When a surface Zr atom (bonded to 6 O, and to N of the adsorbate; 1.0 Å below the adsorbate-free surface's top heavy atom) beside the adsorbed product of the step O-H* + O-Hf(NEtMe)3* → (O)2Hf(NEtMe)2* + HNEtMe (earlier: Hf(NEtMe)4 binds at O-H and loses NEtMe as HNEtMe) on hydroxylated monoclinic ZrO₂(001) surface (7.5 bridging OH/nm²) (θ = 0.93 nm⁻²) is calculated with r2SCAN ΔSCF on r2SCAN+rVV10 geometries (remark: its lab check passed, but had no case like this; the product may have lower forms; less sure for a transition metal in a compound), the Zr 3d5/2 relative binding energy (substrate line set to zero) is -0.09 eV, the Zr 3d5/2 XPS shift due to initial-state effects, measured from the substrate's own peak is -0.12 eV and the Zr 3d5/2 core-level shift from the substrate line (final-state part only) is 0.03 eV.